DFT results

crystal; space group; theory; bandwidth of hyperbolic dispersion [eV]; average interband dielectric loss factor ε″ over the 800–2500 nm band
Y3Mg2Pd2CuAl; Amm2, No. 38; r2SCAN meta-GGA; 0.00; 41
Ba2CaAg2; P4/mbm, No. 127; r2SCAN meta-GGA; 0.00; 34
Ba2Pt4GaGe3; P-4m2, No. 115; r2SCAN meta-GGA; 0.00; 37
Sc5RuAu4; P4/mmm, No. 123; r2SCAN meta-GGA; 0.00; 19